Calculated properties

Crystal & Case & Theory & Remark & Lu 4d XPS chemical shift vs. Lu on the Hf site (q = -1) [eV] & Initial-state term of ΔE$_B$(Lu 4d) (reference: Lu on the Hf site, defect charge -1) [eV] & Core-hole screening contribution to the Lu 4d binding-energy shift with respect to substitutional Lu_Hf with charge -1 [eV] \\
\hline
m-hafnia & sulfur replacing oxygen adjacent to lutetium replacing hafnium, charge +3, on the O site with 3 Hf at 2.04 to 2.14 Å, atom: Lu with 6 O at 2.08 to 2.33 Å and 1 S at 2.79 Å, part of the defect & r²SCAN ΔSCF & such values missed their lab check, which had only other elements & 1.49 & 1.59 & -0.10 \\